According to HSE06-D3(BJ)//r2SCAN+rVV10, the reaction SiH3* + H* → SiH2* + H2(g) (elimination from an adsorbed fragment; the group's H leaves with the other site's H) at the two atoms of one dimer (Si-SiH3 and Si-H) on otherwise H-covered Si(001)-2×1 (2.36 nm² cell) (remark: not checked against measurements) has a ΔE‡ of 2.75 eV and an overall reaction barrier, maximum energy rise from any state to a subsequent state, including product desorption of 2.75 eV.
At the ωB97M-V//r2SCAN+rVV10 with a CCSD(T) cluster correction level, the reaction O-H* + SiMe3(NMe2) + H2O → O-SiMe3* + HNMe2 + H2O (first ligand exchange) on SiO2(101) surface (α-cristobalite) bearing 4.9 OH/nm² as single silanols (1.63 nm² cell) (remark: r2SCAN+rVV10 missed its lab check on barriers; a lower path may exist) shows an activation energy referenced to an intermediate of 0.49 eV, a ΔETS with reactants at infinite separation as reference of -1.10 eV, a barrier for the back reaction of the adsorbed products of 0.92 eV and an overall reaction barrier, maximum energy rise from any state to a subsequent state, including product desorption of 1.01 eV.